{"formula": "PdAgO₂(100) slab", "sg": "No. 12", "case": "d_slab = 17.2 Å", "xc": "r²SCAN", "mean nearest-neighbor separation [Å]": 2.052, "film thickness t from the outermost nuclear positions [Å]": 15.96, "closest atom–atom distance [Å]": 1.985}
{"formula": "CaO2", "sg": "C2/c", "case": "(010) surface, 7.1 Å film", "xc": "HSE", "mean nearest-neighbor separation [Å]": 1.733, "film thickness t from the outermost nuclear positions [Å]": 5.465, "closest atom–atom distance [Å]": 1.453}
{"formula": "Mg₃Ir₂Ag", "case": "(110) slab, film thickness ~11 Å, plane indexed on the ordered lattice, Pd replacing the outermost Ag atoms", "xc": "GGA-PBEsol", "mean nearest-neighbor separation [Å]": 2.657, "vertical distance between the top and bottom atoms [Å]": 9.239, "distance from a substituted site to the nearest host atom in the film [Å]": 2.640}
{"formula": "BaNiF₄(010) slab", "sg": "No. 36", "case": "d_slab = 14.4 Å", "xc": "r²SCAN", "mean nearest-neighbor separation [Å]": 2.087, "film thickness t from the outermost nuclear positions [Å]": 12.79, "closest atom–atom distance [Å]": 1.937}
{"formula": "La₃In₂Ge", "case": "(101̄0) slab, film thickness ~9 Å, plane indexed on the ordered lattice, Ga replacing the outermost In atoms", "xc": "GGA-PBEsol", "mean nearest-neighbor separation [Å]": 2.974, "vertical distance between the top and bottom atoms [Å]": 7.183, "distance from a substituted site to the nearest host atom in the film [Å]": 2.884}
{"formula": "MgLa₂Pt₂Al₃(010) slab", "sg": "No. 8", "case": "d_slab = 10.8 Å", "xc": "r²SCAN", "mean nearest-neighbor separation [Å]": 2.676, "film thickness t from the outermost nuclear positions [Å]": 8.971, "closest atom–atom distance [Å]": 2.477}
{"formula": "Ba₄CuZn(110) slab", "sg": "No. 123", "case": "d_slab = 11.3 Å", "xc": "r²SCAN", "mean nearest-neighbor separation [Å]": 3.266, "film thickness t from the outermost nuclear positions [Å]": 8.883, "closest atom–atom distance [Å]": 3.127}
{"formula": "V₅Pd(100) slab", "sg": "No. 12", "case": "d_slab = 8.9 Å", "xc": "r²SCAN", "mean nearest-neighbor separation [Å]": 2.431, "film thickness t from the outermost nuclear positions [Å]": 7.426, "closest atom–atom distance [Å]": 2.188}
{"formula": "Hg₃SeTe₂(100) slab", "sg": "No. 119", "case": "d_slab = 4.5 Å", "xc": "GGA-PBEsol", "mean nearest-neighbor separation [Å]": 2.673, "film thickness t from the outermost nuclear positions [Å]": 3.127, "closest atom–atom distance [Å]": 2.579}
{"formula": "tetragonal Heusler Rh₂CoSb(100) slab", "case": "d_slab = 7.9 Å", "xc": "r²SCAN", "mean nearest-neighbor separation [Å]": 2.643, "film thickness t from the outermost nuclear positions [Å]": 6.278, "closest atom–atom distance [Å]": 2.624}
{"formula": "Ti₂TaCo₃(101) slab", "sg": "No. 123", "case": "d_slab = 11.0 Å", "xc": "r²SCAN", "mean nearest-neighbor separation [Å]": 2.503, "film thickness t from the outermost nuclear positions [Å]": 10.22, "closest atom–atom distance [Å]": 2.432}
{"formula": "FeIr₅(010) slab", "sg": "No. 8", "case": "d_slab = 5.4 Å", "xc": "r²SCAN", "mean nearest-neighbor separation [Å]": 2.546, "film thickness t from the outermost nuclear positions [Å]": 3.863, "closest atom–atom distance [Å]": 2.517}
{"formula": "MgSbSe₂I(010) slab", "sg": "No. 12", "case": "d_slab = 8.1 Å", "xc": "HSE", "mean nearest-neighbor separation [Å]": 2.632, "film thickness t from the outermost nuclear positions [Å]": 6.682, "closest atom–atom distance [Å]": 2.563}
{"formula": "YPd2Si2", "case": "(100) film, about 8 Å thick, with Au for the outermost Pd", "xc": "GGA-PBEsol", "mean nearest-neighbor separation [Å]": 2.506, "vertical distance between the top and bottom atoms [Å]": 6.481, "distance from a substituted site to the nearest host atom in the film [Å]": 2.421}
{"formula": "Sr3Rh4Zn2", "sg": "C2/m", "case": "(001) surface, 8.3 Å film", "xc": "r²SCAN", "mean nearest-neighbor separation [Å]": 2.684, "film thickness t from the outermost nuclear positions [Å]": 6.559, "closest atom–atom distance [Å]": 2.473}
{"formula": "ScCoGe(101̄0) slab", "sg": "No. 189", "case": "d_slab = 22.0 Å", "xc": "GGA-PBEsol", "mean nearest-neighbor separation [Å]": 2.505, "film thickness t from the outermost nuclear positions [Å]": 20.91, "closest atom–atom distance [Å]": 2.346}
{"formula": "CrCo5Ga4", "sg": "P4/mmm", "case": "(110) surface, 8.0 Å film", "xc": "GGA-PBEsol", "mean nearest-neighbor separation [Å]": 2.400, "film thickness t from the outermost nuclear positions [Å]": 6.457, "closest atom–atom distance [Å]": 2.289}
{"formula": "SrCaGe(110) slab", "sg": "No. 216", "case": "d_slab = 10.4 Å", "xc": "r²SCAN", "mean nearest-neighbor separation [Å]": 3.098, "film thickness t from the outermost nuclear positions [Å]": 8.177, "closest atom–atom distance [Å]": 2.994}
{"formula": "CdZn₃S₄(010) slab", "sg": "No. 8", "case": "d_slab = 3.9 Å", "xc": "HSE", "mean nearest-neighbor separation [Å]": 2.285, "film thickness t from the outermost nuclear positions [Å]": 2.682, "closest atom–atom distance [Å]": 2.257}
{"formula": "AuAg(001) slab", "sg": "No. 51", "case": "d_slab = 10.0 Å", "xc": "r²SCAN", "mean nearest-neighbor separation [Å]": 2.844, "film thickness t from the outermost nuclear positions [Å]": 8.168, "closest atom–atom distance [Å]": 2.834}
{"formula": "CdHg₂Te₃(010) slab", "sg": "No. 9", "case": "d_slab = 6.9 Å", "xc": "r²SCAN", "mean nearest-neighbor separation [Å]": 2.794, "film thickness t from the outermost nuclear positions [Å]": 5.031, "closest atom–atom distance [Å]": 2.787}
{"formula": "TiRhCoZn(110) slab", "sg": "No. 216", "case": "d_slab = 6.2 Å", "xc": "r²SCAN", "mean nearest-neighbor separation [Å]": 2.455, "film thickness t from the outermost nuclear positions [Å]": 4.674, "closest atom–atom distance [Å]": 2.398}
{"formula": "Ru3CuAl8", "sg": "Immm", "case": "(010) surface, 4.2 Å film", "xc": "r²SCAN", "mean nearest-neighbor separation [Å]": 2.572, "film thickness t from the outermost nuclear positions [Å]": 2.747, "closest atom–atom distance [Å]": 2.560}
{"formula": "BaSrMgPd(112̄0) slab", "sg": "No. 160", "case": "d_slab = 4.6 Å", "xc": "r²SCAN", "mean nearest-neighbor separation [Å]": 2.855, "film thickness t from the outermost nuclear positions [Å]": 3.450, "closest atom–atom distance [Å]": 2.641}
{"formula": "Ga2Al3As4Sb", "sg": "Imm2", "case": "(010) surface, 4.1 Å film", "xc": "HSE", "mean nearest-neighbor separation [Å]": 2.418, "film thickness t from the outermost nuclear positions [Å]": 3.667, "closest atom–atom distance [Å]": 2.382}
{"formula": "Ti₂Ge(101̄0) slab", "sg": "No. 194", "case": "d_slab = 11.6 Å", "xc": "r²SCAN", "mean nearest-neighbor separation [Å]": 2.601, "film thickness t from the outermost nuclear positions [Å]": 10.49, "closest atom–atom distance [Å]": 2.549}
{"formula": "LaRhPdSbAs(100) slab", "sg": "No. 129", "case": "d_slab = 8.9 Å", "xc": "r²SCAN", "mean nearest-neighbor separation [Å]": 2.650, "film thickness t from the outermost nuclear positions [Å]": 7.240, "closest atom–atom distance [Å]": 2.377}
{"formula": "CeIr₂Sn₂(100) slab", "sg": "No. 129", "case": "d_slab = 8.8 Å", "xc": "GGA-PBEsol", "mean nearest-neighbor separation [Å]": 2.698, "film thickness t from the outermost nuclear positions [Å]": 7.609, "closest atom–atom distance [Å]": 2.638}
{"formula": "Tl₂CdGeS₄(001) slab", "sg": "No. 121", "case": "d_slab = 6.5 Å", "xc": "r²SCAN", "mean nearest-neighbor separation [Å]": 2.496, "film thickness t from the outermost nuclear positions [Å]": 6.420, "closest atom–atom distance [Å]": 2.154}
{"formula": "YPt₂Ge(101̄0) slab", "sg": "No. 194", "case": "d_slab = 15.0 Å", "xc": "r²SCAN", "mean nearest-neighbor separation [Å]": 2.639, "film thickness t from the outermost nuclear positions [Å]": 13.48, "closest atom–atom distance [Å]": 2.486}
{"formula": "Ti₂CSb(112̄0) slab", "sg": "No. 166", "case": "d_slab = 9.6 Å", "xc": "r²SCAN", "mean nearest-neighbor separation [Å]": 2.293, "film thickness t from the outermost nuclear positions [Å]": 8.764, "closest atom–atom distance [Å]": 2.030}
{"formula": "Rh₂AgSn₄(101̄1) slab", "sg": "No. 166", "case": "d_slab = 10.9 Å", "xc": "r²SCAN", "mean nearest-neighbor separation [Å]": 2.676, "film thickness t from the outermost nuclear positions [Å]": 9.446, "closest atom–atom distance [Å]": 2.612}